Within HSE12, PdTl$_{2}$BrCl$_{5}$ (space group I4mm) is found to have a computed bandgap energy of 2.29 eV.